Simulation summary

TaV2 (Fd-3m), on the lattice of TaMo2 by PBEsol+SOC → near-Fermi-level density of states (DOS, window half-width ≈ 0.2 eV) 1.757 states/eV per atom